Relaxed structures from a DFT study of these cases:
- a 2-atom Re cluster on α-cristobalite SiO2(101) with 4.9 F per nm²
- a single Re adatom on α-cristobalite SiO2(101) with 4.9 F per nm²
- a 3-atom Re cluster on α-cristobalite SiO2(101) with 4.9 F per nm²
- a 4-atom Re cluster on α-cristobalite SiO2(101) with 4.9 F per nm²
- a 5-atom Re cluster on α-cristobalite SiO2(101) with 4.9 F per nm²
- a 6-atom Re cluster on α-cristobalite SiO2(101) with 4.9 F per nm²

They can include metastable forms and reference structures, such as a clean host or a free molecule. Learned potentials proposed many of the starting structures, and made any amorphous part.

A slab (F8H8O56Re2Si32), relaxed in r2SCAN+rVV10 with the first 40 atoms held:
106
Lattice="12.8567 0 0 -2.0524 12.6918 0 0 0 26.7" pbc="T T F"
H 7.08 2.814 2
H 3.353 5.987 2
H -0.375 9.16 2
H 8.755 12.333 2
H 1.73 0.184 2.474
H 10.859 3.357 2.474
H 7.132 6.53 2.474
H 3.405 9.703 2.474
O 5.86 1.102 3.332
O 2.133 4.275 3.332
O 11.262 7.448 3.332
O 7.535 10.621 3.332
Si 6.589 2.542 3.355
Si 2.862 5.715 3.355
Si -0.866 8.888 3.355
Si 8.264 12.061 3.355
Si 2.254 0.294 3.843
O 9.267 0.518 3.774
Si 11.383 3.467 3.843
O 5.539 3.691 3.774
Si 7.656 6.64 3.843
O 1.812 6.864 3.774
Si 3.929 9.813 3.843
O 10.941 10.037 3.774
O 0 2.816 3.898
O 9.129 5.989 3.898
O 5.402 9.162 3.898
O 1.675 12.335 3.898
Si 5.232 0.017 4.345
O 2.383 1.84 4.29
Si 1.505 3.19 4.345
O 11.512 5.013 4.29
Si 10.634 6.363 4.345
O 7.785 8.186 4.29
Si 6.907 9.536 4.345
O 4.058 11.359 4.29
O 7.806 2.578 4.414
O 4.078 5.75 4.414
O 0.351 8.923 4.414
O 9.48 12.096 4.414
Si 9.103 1.718 4.847
Si 5.377 4.893 4.844
Si 1.649 8.065 4.845
Si 10.778 11.238 4.845
O 10.408 2.672 4.866
O 6.681 5.847 4.865
O 2.953 9.019 4.866
O -0.775 12.192 4.866
O 5.263 0.641 5.836
O 1.536 3.814 5.837
O 10.666 6.995 5.832
O 6.94 10.164 5.832
O 8.896 1.132 6.334
O 5.177 4.305 6.332
O 1.444 7.472 6.331
O 10.575 10.644 6.33
Si 4.708 0.363 7.324
O 0.225 2.103 7.309
Si 0.966 3.538 7.319
O 9.372 5.269 7.297
Si 10.102 6.711 7.316
O 5.618 8.465 7.309
Si 6.37 9.896 7.317
O 1.897 11.628 7.314
O 3.664 1.528 7.728
O -0.074 4.7 7.727
O 9.052 7.865 7.726
O 5.33 11.061 7.71
Si 9.5 1.272 7.828
Si 5.783 4.471 7.823
Si 2.048 7.624 7.824
Si -1.681 10.792 7.824
O 10.973 0.613 7.889
O 7.254 3.816 7.892
O 3.517 6.963 7.898
O -0.21 10.133 7.899
O 9.653 2.827 8.247
O 5.925 6.023 8.238
O 2.191 9.178 8.242
O -1.535 12.347 8.241
Si 12.48 0.989 8.305
Si 8.766 4.166 8.306
Si 5.024 7.352 8.31
Si 1.298 10.513 8.31
O 5.909 0.393 8.398
O 2.171 3.564 8.395
O 11.31 6.75 8.386
O 7.58 9.919 8.385
O 8.53 0.48 8.834
Si 3.497 2.74 8.776
O 4.777 3.704 8.819
Si -0.24 5.903 8.793
O 1.059 6.849 8.831
Si 8.886 9.07 8.79
O 10.187 10.016 8.828
Si 5.168 12.241 8.808
F 12.522 1.564 9.768
F 8.867 4.8 9.755
F 5.063 7.926 9.771
F 1.339 11.089 9.773
F 3.318 2.147 10.23
F -0.446 5.307 10.227
F 8.685 8.475 10.225
F 4.975 11.586 10.215
Re 7.761 2.796 11.604
Re 5.829 2.062 11.711

A slab (F8H8O56Re2Si32, net moment 2 μB), relaxed in r2SCAN+rVV10 with the first 40 atoms held:
106
Lattice="12.8567 0 0 -2.0524 12.6918 0 0 0 26.7" pbc="T T F"
H 7.08 2.814 2
H 3.353 5.987 2
H -0.375 9.16 2
H 8.755 12.333 2
H 1.73 0.184 2.474
H 10.859 3.357 2.474
H 7.132 6.53 2.474
H 3.405 9.703 2.474
O 5.86 1.102 3.332
O 2.133 4.275 3.332
O 11.262 7.448 3.332
O 7.535 10.621 3.332
Si 6.589 2.542 3.355
Si 2.862 5.715 3.355
Si -0.866 8.888 3.355
Si 8.264 12.061 3.355
Si 2.254 0.294 3.843
O 9.267 0.518 3.774
Si 11.383 3.467 3.843
O 5.539 3.691 3.774
Si 7.656 6.64 3.843
O 1.812 6.864 3.774
Si 3.929 9.813 3.843
O 10.941 10.037 3.774
O 0 2.816 3.898
O 9.129 5.989 3.898
O 5.402 9.162 3.898
O 1.675 12.335 3.898
Si 5.232 0.017 4.345
O 2.383 1.84 4.29
Si 1.505 3.19 4.345
O 11.512 5.013 4.29
Si 10.634 6.363 4.345
O 7.785 8.186 4.29
Si 6.907 9.536 4.345
O 4.058 11.359 4.29
O 7.806 2.578 4.414
O 4.078 5.75 4.414
O 0.351 8.923 4.414
O 9.48 12.096 4.414
Si 9.103 1.718 4.848
Si 5.376 4.891 4.847
Si 1.649 8.063 4.849
Si 10.778 11.237 4.847
O 10.409 2.673 4.869
O 6.681 5.847 4.869
O 2.954 9.019 4.868
O -0.774 12.192 4.87
O 5.267 0.658 5.829
O 1.532 3.822 5.833
O 10.668 6.996 5.833
O 6.936 10.174 5.83
O 8.898 1.121 6.333
O 5.17 4.295 6.332
O 1.446 7.471 6.336
O 10.578 10.641 6.336
Si 4.704 0.377 7.316
O 0.231 2.119 7.326
Si 0.975 3.556 7.326
O 9.371 5.285 7.321
Si 10.115 6.72 7.323
O 5.655 8.457 7.322
Si 6.381 9.901 7.32
O 1.92 11.626 7.291
O 3.653 1.531 7.725
O -0.071 4.716 7.732
O 9.061 7.881 7.718
O 5.33 11.053 7.732
Si 9.509 1.277 7.824
Si 5.786 4.446 7.822
Si 2.063 7.623 7.827
Si -1.658 10.805 7.82
O 10.979 0.611 7.89
O 7.258 3.784 7.883
O 3.537 6.964 7.883
O -0.187 10.146 7.902
O 9.662 2.832 8.237
O 5.938 6.002 8.236
O 2.217 9.181 8.233
O -1.526 12.357 8.239
Si 12.485 1 8.316
Si 8.765 4.165 8.31
Si 5.043 7.338 8.31
Si 1.331 10.521 8.31
O 5.915 0.418 8.385
O 2.194 3.594 8.384
O 11.326 6.771 8.388
O 7.607 9.956 8.373
O 8.523 0.507 8.839
Si 3.495 2.735 8.795
O 4.803 3.673 8.837
Si -0.228 5.915 8.812
O 1.087 6.841 8.839
Si 8.893 9.082 8.783
O 10.223 10.007 8.842
Si 5.166 12.258 8.799
F 12.516 1.561 9.784
F 8.793 4.731 9.777
F 5.081 7.904 9.777
F 1.404 11.134 9.756
F 3.284 2.141 10.229
F -0.441 5.294 10.233
F 8.678 8.49 10.219
F 4.956 11.665 10.235
Re -0.998 8.992 11.138
Re -0.666 8.792 13.154

A slab (F8H8O56Re2Si32, net moment 2 μB), relaxed in r2SCAN+rVV10 with the first 40 atoms held:
106
Lattice="12.8567 0 0 -2.0524 12.6918 0 0 0 26.7" pbc="T T F"
H 7.08 2.814 2
H 3.353 5.987 2
H -0.375 9.16 2
H 8.755 12.333 2
H 1.73 0.184 2.474
H 10.859 3.357 2.474
H 7.132 6.53 2.474
H 3.405 9.703 2.474
O 5.86 1.102 3.332
O 2.133 4.275 3.332
O 11.262 7.448 3.332
O 7.535 10.621 3.332
Si 6.589 2.542 3.355
Si 2.862 5.715 3.355
Si -0.866 8.888 3.355
Si 8.264 12.061 3.355
Si 2.254 0.294 3.843
O 9.267 0.518 3.774
Si 11.383 3.467 3.843
O 5.539 3.691 3.774
Si 7.656 6.64 3.843
O 1.812 6.864 3.774
Si 3.929 9.813 3.843
O 10.941 10.037 3.774
O 0 2.816 3.898
O 9.129 5.989 3.898
O 5.402 9.162 3.898
O 1.675 12.335 3.898
Si 5.232 0.017 4.345
O 2.383 1.84 4.29
Si 1.505 3.19 4.345
O 11.512 5.013 4.29
Si 10.634 6.363 4.345
O 7.785 8.186 4.29
Si 6.907 9.536 4.345
O 4.058 11.359 4.29
O 7.806 2.578 4.414
O 4.078 5.75 4.414
O 0.351 8.923 4.414
O 9.48 12.096 4.414
Si 9.104 1.719 4.846
Si 5.377 4.892 4.846
Si 1.649 8.065 4.845
Si 10.778 11.238 4.846
O 10.407 2.674 4.866
O 6.68 5.848 4.866
O 2.953 9.02 4.866
O -0.775 12.193 4.866
O 5.264 0.647 5.832
O 1.54 3.814 5.836
O 10.667 6.989 5.835
O 6.932 10.163 5.835
O 8.903 1.125 6.331
O 5.172 4.302 6.331
O 1.448 7.472 6.331
O 10.58 10.641 6.33
Si 4.694 0.367 7.313
O 0.215 2.113 7.305
Si 0.97 3.541 7.32
O 9.358 5.278 7.31
Si 10.102 6.713 7.32
O 5.626 8.451 7.31
Si 6.369 9.886 7.321
O 1.889 11.628 7.295
O 3.653 1.528 7.72
O -0.065 4.711 7.719
O 9.061 7.876 7.723
O 5.321 11.039 7.735
Si 9.503 1.272 7.826
Si 5.769 4.455 7.827
Si 2.048 7.629 7.825
Si -1.679 10.799 7.825
O 10.975 0.616 7.902
O 7.242 3.8 7.887
O 3.516 6.965 7.906
O -0.211 10.135 7.914
O 9.644 2.828 8.241
O 5.918 6.008 8.246
O 2.195 9.185 8.235
O -1.531 12.355 8.232
Si 12.484 0.997 8.307
Si 8.751 4.161 8.299
Si 5.027 7.342 8.313
Si 1.302 10.518 8.304
O 5.897 0.388 8.386
O 2.167 3.56 8.401
O 11.306 6.745 8.394
O 7.579 9.918 8.388
O 8.524 0.48 8.823
Si 3.487 2.724 8.793
O 4.768 3.688 8.823
Si -0.235 5.905 8.792
O 1.055 6.864 8.834
Si 8.891 9.076 8.791
O 10.184 10.032 8.832
Si 5.16 12.249 8.796
F 12.54 1.569 9.77
F 8.819 4.765 9.764
F 5.077 7.922 9.774
F 1.366 11.104 9.763
F 3.294 2.108 10.224
F -0.432 5.301 10.224
F 8.694 8.473 10.224
F 4.95 11.642 10.233
Re 7.461 3.077 11.64
Re 6.191 1.474 11.883

A slab (F8H8O56Re2Si32, net moment 2 μB), relaxed in r2SCAN+rVV10 with the first 40 atoms held:
106
Lattice="12.8567 0 0 -2.0524 12.6918 0 0 0 26.7" pbc="T T F"
H 7.08 2.814 2
H 3.353 5.987 2
H -0.375 9.16 2
H 8.755 12.333 2
H 1.73 0.184 2.474
H 10.859 3.357 2.474
H 7.132 6.53 2.474
H 3.405 9.703 2.474
O 5.86 1.102 3.332
O 2.133 4.275 3.332
O 11.262 7.448 3.332
O 7.535 10.621 3.332
Si 6.589 2.542 3.355
Si 2.862 5.715 3.355
Si -0.866 8.888 3.355
Si 8.264 12.061 3.355
Si 2.254 0.294 3.843
O 9.267 0.518 3.774
Si 11.383 3.467 3.843
O 5.539 3.691 3.774
Si 7.656 6.64 3.843
O 1.812 6.864 3.774
Si 3.929 9.813 3.843
O 10.941 10.037 3.774
O 0 2.816 3.898
O 9.129 5.989 3.898
O 5.402 9.162 3.898
O 1.675 12.335 3.898
Si 5.232 0.017 4.345
O 2.383 1.84 4.29
Si 1.505 3.19 4.345
O 11.512 5.013 4.29
Si 10.634 6.363 4.345
O 7.785 8.186 4.29
Si 6.907 9.536 4.345
O 4.058 11.359 4.29
O 7.806 2.578 4.414
O 4.078 5.75 4.414
O 0.351 8.923 4.414
O 9.48 12.096 4.414
Si 9.104 1.719 4.846
Si 5.376 4.892 4.846
Si 1.649 8.065 4.845
Si 10.778 11.238 4.846
O 10.408 2.674 4.866
O 6.68 5.846 4.866
O 2.953 9.02 4.866
O -0.773 12.19 4.865
O 5.263 0.643 5.835
O 1.542 3.827 5.83
O 10.667 6.992 5.833
O 6.935 10.163 5.835
O 8.903 1.129 6.335
O 5.173 4.296 6.331
O 1.446 7.47 6.33
O 10.57 10.653 6.334
Si 4.714 0.363 7.325
O 0.274 2.071 7.274
Si 0.985 3.522 7.313
O 9.359 5.272 7.296
Si 10.105 6.707 7.318
O 5.636 8.445 7.314
Si 6.39 9.874 7.324
O 1.937 11.611 7.328
O 3.665 1.512 7.742
O -0.075 4.662 7.736
O 9.06 7.861 7.73
O 5.346 11.033 7.744
Si 9.529 1.287 7.819
Si 5.781 4.445 7.822
Si 2.051 7.607 7.822
Si -1.67 10.787 7.823
O 11.001 0.64 7.873
O 7.251 3.783 7.89
O 3.524 6.952 7.889
O -0.193 10.136 7.868
O 9.653 2.836 8.248
O 5.926 5.997 8.242
Si 12.51 0.995 8.308
Si 8.757 4.17 8.303
Si 5.032 7.331 8.308
O 2.194 9.158 8.254
Si 1.309 10.499 8.308
O -1.53 12.334 8.267
O 5.935 0.408 8.382
O 2.195 3.569 8.38
O 11.317 6.725 8.382
O 7.604 9.907 8.383
O 8.546 0.499 8.832
Si 3.498 2.724 8.799
O 4.799 3.667 8.832
Si -0.235 5.875 8.792
O 1.067 6.821 8.822
Si 8.906 9.059 8.808
O 10.231 9.971 8.826
Si 5.185 12.25 8.786
F -0.261 1.651 9.732
F 8.795 4.754 9.761
F 5.066 7.905 9.771
F 1.327 11.066 9.776
F 3.293 2.138 10.237
F -0.437 5.297 10.233
F 8.705 8.43 10.228
F 4.999 11.691 10.244
Re 8.071 12.13 11.353
Re 9.959 11.496 11.862

A slab (F8H8O56Re2Si32, net moment 2 μB), relaxed in r2SCAN+rVV10 with the first 40 atoms held:
106
Lattice="12.8567 0 0 -2.0524 12.6918 0 0 0 26.7" pbc="T T F"
H 7.08 2.814 2
H 3.353 5.987 2
H -0.375 9.16 2
H 8.755 12.333 2
H 1.73 0.184 2.474
H 10.859 3.357 2.474
H 7.132 6.53 2.474
H 3.405 9.703 2.474
O 5.86 1.102 3.332
O 2.133 4.275 3.332
O 11.262 7.448 3.332
O 7.535 10.621 3.332
Si 6.589 2.542 3.355
Si 2.862 5.715 3.355
Si -0.866 8.888 3.355
Si 8.264 12.061 3.355
Si 2.254 0.294 3.843
O 9.267 0.518 3.774
Si 11.383 3.467 3.843
O 5.539 3.691 3.774
Si 7.656 6.64 3.843
O 1.812 6.864 3.774
Si 3.929 9.813 3.843
O 10.941 10.037 3.774
O 0 2.816 3.898
O 9.129 5.989 3.898
O 5.402 9.162 3.898
O 1.675 12.335 3.898
Si 5.232 0.017 4.345
O 2.383 1.84 4.29
Si 1.505 3.19 4.345
O 11.512 5.013 4.29
Si 10.634 6.363 4.345
O 7.785 8.186 4.29
Si 6.907 9.536 4.345
O 4.058 11.359 4.29
O 7.806 2.578 4.414
O 4.078 5.75 4.414
O 0.351 8.923 4.414
O 9.48 12.096 4.414
Si 9.104 1.718 4.846
Si 5.375 4.891 4.848
Si 1.65 8.064 4.843
Si 10.78 11.238 4.844
O 10.406 2.674 4.866
O 6.678 5.851 4.866
O 2.952 9.024 4.862
O -0.773 12.192 4.869
O 5.269 0.638 5.837
O 1.505 3.821 5.832
O 10.642 7.004 5.829
O 6.941 10.212 5.809
O 8.913 1.114 6.331
O 5.194 4.284 6.33
O 1.453 7.478 6.326
O 10.621 10.629 6.341
Si 4.765 0.302 7.332
O 9.397 5.232 7.298
Si 10.137 6.661 7.319
Si 6.571 9.915 7.344
O 2.043 11.52 7.306
O 0.252 2.15 7.381
Si 0.982 3.611 7.358
O 6.068 8.392 7.45
O 3.803 7.087 7.498
Si 2.265 7.521 7.729
O 11.032 0.585 7.84
Si 9.561 1.246 7.808
O 3.685 1.401 7.796
O 7.306 3.707 7.842
Si 5.832 4.371 7.814
O -0.004 4.783 7.812
O 9.103 7.808 7.814
Si -1.567 10.793 7.8
O 5.439 10.943 7.848
O -0.1 10.112 7.891
O 9.712 2.792 8.247
Si 5.206 7.297 8.247
O 7.898 10.111 8.247
O -1.489 12.334 8.24
Si 12.52 0.99 8.312
O 2.271 3.544 8.336
Si 8.799 4.112 8.289
O 6.009 5.907 8.285
O 11.397 6.7 8.341
O 2.281 9.059 8.261
Si 1.44 10.416 8.313
O 6.007 0.348 8.361
O 1.601 6.479 8.733
O 8.604 0.46 8.837
Si 3.528 2.669 8.791
O 4.869 3.562 8.813
Si 9.001 9.078 8.798
Si 5.249 12.212 8.832
O 10.435 9.864 8.851
Si 0.034 5.999 9.003
F 4.982 7.805 9.719
F 12.506 1.464 9.81
F 8.802 4.695 9.75
F 1.476 11.015 9.766
Re -0.929 8.124 9.905
F 3.299 2.135 10.248
F 8.575 8.658 10.246
F -0.071 5.01 10.267
F 5.022 11.698 10.295
Re -0.813 7.547 11.929

A slab (F8H8O56Re2Si32, net moment 2 μB), relaxed in r2SCAN+rVV10 with the first 40 atoms held:
106
Lattice="12.8567 0 0 -2.0524 12.6918 0 0 0 26.7" pbc="T T F"
H 7.08 2.814 2
H 3.353 5.987 2
H -0.375 9.16 2
H 8.755 12.333 2
H 1.73 0.184 2.474
H 10.859 3.357 2.474
H 7.132 6.53 2.474
H 3.405 9.703 2.474
O 5.86 1.102 3.332
O 2.133 4.275 3.332
O 11.262 7.448 3.332
O 7.535 10.621 3.332
Si 6.589 2.542 3.355
Si 2.862 5.715 3.355
Si -0.866 8.888 3.355
Si 8.264 12.061 3.355
Si 2.254 0.294 3.843
O 9.267 0.518 3.774
Si 11.383 3.467 3.843
O 5.539 3.691 3.774
Si 7.656 6.64 3.843
O 1.812 6.864 3.774
Si 3.929 9.813 3.843
O 10.941 10.037 3.774
O 0 2.816 3.898
O 9.129 5.989 3.898
O 5.402 9.162 3.898
O 1.675 12.335 3.898
Si 5.232 0.017 4.345
O 2.383 1.84 4.29
Si 1.505 3.19 4.345
O 11.512 5.013 4.29
Si 10.634 6.363 4.345
O 7.785 8.186 4.29
Si 6.907 9.536 4.345
O 4.058 11.359 4.29
O 7.806 2.578 4.414
O 4.078 5.75 4.414
O 0.351 8.923 4.414
O 9.48 12.096 4.414
Si 9.102 1.723 4.848
Si 5.376 4.891 4.846
Si 1.65 8.065 4.844
Si 10.778 11.239 4.848
O 10.415 2.664 4.863
O 6.676 5.85 4.864
O 2.953 9.021 4.867
O -0.773 12.192 4.867
O 5.263 0.642 5.835
O 1.554 3.814 5.834
O 10.677 6.989 5.833
O 6.94 10.158 5.838
O 8.884 1.142 6.335
O 5.148 4.301 6.326
O 1.457 7.469 6.333
O 10.579 10.669 6.346
Si 4.726 0.355 7.327
O 0.297 2.066 7.322
Si 1.023 3.51 7.32
O 9.405 5.213 7.283
Si 10.107 6.651 7.309
O 5.662 8.429 7.321
Si 6.398 9.867 7.329
O 1.94 11.605 7.321
O -0.051 4.644 7.736
O 9.069 7.816 7.733
O 10.973 0.628 7.846
Si 9.501 1.312 7.819
O 3.67 1.497 7.755
O 7.297 3.766 7.774
Si 5.832 4.414 7.791
Si 2.081 7.612 7.818
Si -1.676 10.787 7.843
O 5.362 11.024 7.76
O 3.548 6.953 7.889
O -0.194 10.153 7.896
O 5.952 5.97 8.242
Si 12.468 0.986 8.296
O 9.682 2.845 8.277
Si 5.064 7.305 8.31
O 2.196 9.158 8.259
Si 1.319 10.505 8.316
O -1.57 12.33 8.326
O 5.942 0.393 8.383
O 2.23 3.573 8.387
O 11.346 6.73 8.367
O 7.618 9.889 8.387
Si 8.743 4.223 8.452
Si -0.204 5.889 8.739
O 8.548 0.501 8.837
Si 3.54 2.722 8.8
O 4.853 3.641 8.82
O 1.101 6.811 8.825
Si 8.915 9.023 8.786
O 10.219 9.962 8.837
Si 5.198 12.247 8.804
F 12.427 1.636 9.746
F 5.104 7.873 9.775
F 1.357 11.075 9.78
F 3.313 2.158 10.245
F -0.388 5.258 10.204
F 8.704 8.416 10.222
F 4.99 11.674 10.248
Re 8.576 5.013 10.678
Re 10.427 3.912 10.833
F 7.113 5.483 11.784

A slab (F8H8O56Re2Si32, net moment 2 μB), relaxed in PBEsol with the first 40 atoms held:
106
Lattice="12.8567 0 0 -2.0524 12.6918 0 0 0 26.7" pbc="T T F"
H 7.08 2.814 2
H 3.353 5.987 2
H -0.375 9.16 2
H 8.755 12.333 2
H 1.73 0.184 2.474
H 10.859 3.357 2.474
H 7.132 6.53 2.474
H 3.405 9.703 2.474
O 5.86 1.102 3.332
O 2.133 4.275 3.332
O 11.262 7.448 3.332
O 7.535 10.621 3.332
Si 6.589 2.542 3.355
Si 2.862 5.715 3.355
Si -0.866 8.888 3.355
Si 8.264 12.061 3.355
Si 2.254 0.294 3.843
O 9.267 0.518 3.774
Si 11.383 3.467 3.843
O 5.539 3.691 3.774
Si 7.656 6.64 3.843
O 1.812 6.864 3.774
Si 3.929 9.813 3.843
O 10.941 10.037 3.774
O 0 2.816 3.898
O 9.129 5.989 3.898
O 5.402 9.162 3.898
O 1.675 12.335 3.898
Si 5.232 0.017 4.345
O 2.383 1.84 4.29
Si 1.505 3.19 4.345
O 11.512 5.013 4.29
Si 10.634 6.363 4.345
O 7.785 8.186 4.29
Si 6.907 9.536 4.345
O 4.058 11.359 4.29
O 7.806 2.578 4.414
O 4.078 5.75 4.414
O 0.351 8.923 4.414
O 9.48 12.096 4.414
Si 9.106 1.718 4.859
O 10.414 2.675 4.882
Si 5.379 4.891 4.859
O 6.686 5.848 4.881
Si 1.652 8.064 4.858
O 2.959 9.021 4.882
Si 10.781 11.237 4.859
O -0.768 12.194 4.882
O 5.262 0.64 5.846
O 1.536 3.812 5.846
O 10.663 6.984 5.847
O 6.938 10.159 5.845
O 8.9 1.132 6.356
O 5.175 4.307 6.355
O 1.446 7.479 6.355
O 10.583 10.648 6.355
Si 4.708 0.373 7.345
Si 0.983 3.547 7.346
Si 10.112 6.717 7.347
Si 6.38 9.895 7.343
O 0.231 2.111 7.356
O 9.37 5.276 7.362
O 5.628 8.459 7.351
O 1.896 11.633 7.352
O -0.064 4.716 7.747
O 9.061 7.881 7.75
O 5.33 11.06 7.744
O 3.665 1.544 7.75
O 10.984 0.605 7.92
Si 9.512 1.275 7.856
O 7.254 3.788 7.923
Si 5.783 4.463 7.856
O 3.525 6.953 7.928
Si 2.057 7.633 7.854
O -0.202 10.124 7.945
Si -1.671 10.803 7.857
O 9.668 2.831 8.291
O 5.945 6.018 8.282
O 2.217 9.187 8.284
O -1.51 12.357 8.286
O 5.918 0.415 8.419
Si 12.488 0.997 8.36
O 2.191 3.595 8.423
Si 8.76 4.161 8.361
O 11.325 6.774 8.419
Si 5.032 7.346 8.359
O 7.592 9.94 8.417
Si 1.308 10.518 8.363
Si 3.502 2.74 8.833
Si -0.226 5.912 8.829
Si 8.897 9.081 8.828
Si 5.174 12.253 8.835
O 8.543 0.488 8.878
O 4.792 3.703 8.878
O 1.074 6.866 8.881
O 10.199 10.034 8.878
F 12.518 1.557 9.836
F 8.808 4.747 9.839
F 5.063 7.91 9.834
F 1.357 11.085 9.839
F 3.282 2.137 10.273
F -0.438 5.317 10.272
F 8.689 8.486 10.271
F 4.958 11.611 10.264
Re 7.518 2.962 11.928
Re 6.237 1.404 12.077

A slab (F8H8O56Re2Si32, net moment 2 μB), relaxed in rev-vdW-DF2 with the first 40 atoms held:
106
Lattice="12.8567 0 0 -2.0524 12.6918 0 0 0 26.7" pbc="T T F"
H 7.08 2.814 2
H 3.353 5.987 2
H -0.375 9.16 2
H 8.755 12.333 2
H 1.73 0.184 2.474
H 10.859 3.357 2.474
H 7.132 6.53 2.474
H 3.405 9.703 2.474
O 5.86 1.102 3.332
O 2.133 4.275 3.332
O 11.262 7.448 3.332
O 7.535 10.621 3.332
Si 6.589 2.542 3.355
Si 2.862 5.715 3.355
Si -0.866 8.888 3.355
Si 8.264 12.061 3.355
Si 2.254 0.294 3.843
O 9.267 0.518 3.774
Si 11.383 3.467 3.843
O 5.539 3.691 3.774
Si 7.656 6.64 3.843
O 1.812 6.864 3.774
Si 3.929 9.813 3.843
O 10.941 10.037 3.774
O 0 2.816 3.898
O 9.129 5.989 3.898
O 5.402 9.162 3.898
O 1.675 12.335 3.898
Si 5.232 0.017 4.345
O 2.383 1.84 4.29
Si 1.505 3.19 4.345
O 11.512 5.013 4.29
Si 10.634 6.363 4.345
O 7.785 8.186 4.29
Si 6.907 9.536 4.345
O 4.058 11.359 4.29
O 7.806 2.578 4.414
O 4.078 5.75 4.414
O 0.351 8.923 4.414
O 9.48 12.096 4.414
Si 9.104 1.714 4.866
O 10.416 2.673 4.892
Si 5.378 4.888 4.865
O 6.688 5.848 4.891
Si 1.65 8.061 4.865
O 2.961 9.02 4.892
Si 10.78 11.234 4.865
O -0.767 12.194 4.892
O 5.26 0.652 5.845
O 1.533 3.824 5.846
O 10.666 7.001 5.844
O 6.942 10.168 5.845
O 8.887 1.116 6.359
O 5.165 4.289 6.358
O 1.437 7.461 6.358
O 10.569 10.631 6.357
Si 4.688 0.369 7.337
O 0.219 2.093 7.324
Si 0.956 3.542 7.336
O 9.358 5.258 7.309
Si 10.088 6.712 7.333
O 5.613 8.444 7.319
Si 6.359 9.889 7.334
O 1.887 11.615 7.322
O 3.626 1.529 7.742
O -0.106 4.702 7.739
O 9.02 7.865 7.741
O 5.301 11.054 7.726
O 10.975 0.575 7.925
Si 9.502 1.256 7.863
O 7.25 3.758 7.931
Si 5.777 4.439 7.862
O 3.518 6.922 7.935
Si 2.049 7.609 7.861
O -0.208 10.095 7.942
Si -1.679 10.777 7.862
Si 12.485 0.98 8.345
O 9.673 2.817 8.29
Si 8.765 4.154 8.338
O 5.948 6 8.281
Si 5.032 7.332 8.346
O 2.219 9.169 8.285
Si 1.306 10.503 8.348
O -1.511 12.337 8.287
O 5.89 0.412 8.427
O 2.158 3.593 8.428
O 11.289 6.765 8.426
O 7.56 9.931 8.427
Si 3.469 2.729 8.828
Si -0.26 5.898 8.832
Si 8.867 9.062 8.831
Si 5.146 12.238 8.834
O 8.517 0.48 8.885
O 4.774 3.679 8.879
O 1.052 6.844 8.882
O 10.18 10.008 8.879
F 12.524 1.569 9.817
F 8.832 4.776 9.803
F 5.075 7.924 9.816
F 1.356 11.097 9.82
F 3.242 2.115 10.271
F -0.471 5.288 10.274
F 8.66 8.454 10.274
F 4.931 11.585 10.258
Re 7.376 2.917 11.965
Re 5.869 1.569 12.211

A slab (F8H8O56Re2Si32, net moment 2 μB), relaxed in PBEsol with the first 40 atoms held:
106
Lattice="12.8567 0 0 -2.0524 12.6918 0 0 0 26.7" pbc="T T F"
H 7.08 2.814 2
H 3.353 5.987 2
H -0.375 9.16 2
H 8.755 12.333 2
H 1.73 0.184 2.474
H 10.859 3.357 2.474
H 7.132 6.53 2.474
H 3.405 9.703 2.474
O 5.86 1.102 3.332
O 2.133 4.275 3.332
O 11.262 7.448 3.332
O 7.535 10.621 3.332
Si 6.589 2.542 3.355
Si 2.862 5.715 3.355
Si -0.866 8.888 3.355
Si 8.264 12.061 3.355
Si 2.254 0.294 3.843
O 9.267 0.518 3.774
Si 11.383 3.467 3.843
O 5.539 3.691 3.774
Si 7.656 6.64 3.843
O 1.812 6.864 3.774
Si 3.929 9.813 3.843
O 10.941 10.037 3.774
O 0 2.816 3.898
O 9.129 5.989 3.898
O 5.402 9.162 3.898
O 1.675 12.335 3.898
Si 5.232 0.017 4.345
O 2.383 1.84 4.29
Si 1.505 3.19 4.345
O 11.512 5.013 4.29
Si 10.634 6.363 4.345
O 7.785 8.186 4.29
Si 6.907 9.536 4.345
O 4.058 11.359 4.29
O 7.806 2.578 4.414
O 4.078 5.75 4.414
O 0.351 8.923 4.414
O 9.48 12.096 4.414
Si 10.79 11.242 4.846
Si 9.108 1.719 4.856
O 10.415 2.674 4.881
Si 5.375 4.89 4.861
O 6.679 5.853 4.881
Si 1.655 8.066 4.851
O 2.949 9.038 4.873
O -0.768 12.203 4.887
O 6.904 10.187 5.829
O 5.273 0.625 5.851
O 1.477 3.805 5.857
O 10.672 6.973 5.85
O 8.928 1.111 6.347
O 5.163 4.284 6.347
O 1.493 7.499 6.358
O 10.677 10.623 6.351
O 9.081 5.353 7.175
Si 4.735 0.332 7.35
Si 9.891 6.76 7.265
O 4.004 7.344 7.252
O 1.95 11.568 7.339
Si 0.99 3.643 7.408
O 8.883 8.055 7.418
Si 6.612 10.056 7.408
O 0.193 2.211 7.484
Si 2.453 7.602 7.673
Si 9.548 1.359 7.832
O 3.67 1.465 7.775
Si 5.802 4.395 7.837
O 6.217 8.549 7.813
Si -1.559 10.788 7.832
O 5.472 11.113 7.839
O 7.239 3.649 7.894
O 0.125 4.914 7.923
O 10.997 0.644 7.959
O -0.089 10.046 8.034
O 9.737 2.938 8.143
Si 8.721 4.197 8.247
O 7.977 10.375 8.25
O 6.033 5.947 8.258
Si 5.251 7.357 8.281
O 2.395 9.127 8.263
O -1.515 12.332 8.282
O 5.938 0.395 8.429
Si 12.503 1.013 8.408
O 2.262 3.546 8.401
Si 1.484 10.434 8.392
O 10.768 6.773 8.59
Si 8.935 9.124 8.63
O 2.128 6.435 8.732
Si 3.533 2.684 8.84
O 10.459 9.752 8.809
O 8.541 0.673 8.899
O 4.837 3.634 8.882
Si 5.244 12.34 8.877
Si 0.549 6.056 9.091
Re -0.755 8.049 9.278
F 8.764 4.757 9.722
F 4.772 7.647 9.76
F 1.56 11.048 9.842
F 12.556 1.425 9.93
F 8.548 8.515 10.028
F 3.329 2.092 10.287
F 5.065 11.78 10.338
F 0.672 5.171 10.433
Re -0.117 8.024 11.292
